Simulation summary

Within DFT-PBEsol, the (11-20) rhombohedral CdZn4Se2Te3 surface [R3m, #160] (8.4 Å thick) is found to have an EA of 3.72 eV.
Within DFT-HSE06, the (11-20) rhombohedral Cd3Zn2S2Se3 surface [R3m, #160] (8.2 Å thick) is found to have an EA of 3.83 eV.
Within r²SCAN+D3(BJ), a 2D sheet of monoclinic Nb2Sn3S6Se4 [Cm, #8] (thickness 1 layer) is found to have an EA of 5.53 eV.
Within DFT-r2SCAN, the (100) monoclinic zirconium tin sulfide ZrSnS4 surface [P21, #4] (18.7 Å thick) is found to have an EA of 5.86 eV.
Within DFT-HSE06, the (001) orthorhombic potassium palladium telluride K2Pd3Te4 surface [Fmmm, #69] (13.5 Å thick) is found to have an EA of 2.87 eV.
Within r²SCAN+D4, a 2D sheet of trigonal ZnB2C8N8 [P-3m1, #164] (thickness 1 layer) is found to have an EA of 4.38 eV.
A sheet of AsNbO4 [P-1] (2 layers) was studied in rVV10, where its EA equals 3.63 eV.
A 2D sheet of trigonal Nb3TeCl7 [P-3m1, #164] (thickness 1 layer) was studied in r²SCAN+D3(BJ) (remark: doubtful), where its EA equals 4.70 eV.